| compound | theory | remark | log10 of the desorption rate constant in s⁻¹ (200 °C) | log10 of the desorption rate constant in s⁻¹ (300 °C) | log10 of the desorption rate constant in s⁻¹ (400 °C) |
|---|---|---|---|---|---|
| CH3CH(CH3)CH3 adsorbed on Al-terminated Al3Ti(110) | detailed balance with unit sticking on optB88-vdW//rev-vdW-DF2 | the same calculation in rev-vdW-DF2 missed its lab check on binding energies | 11.2 | 11.8 | 12.2 |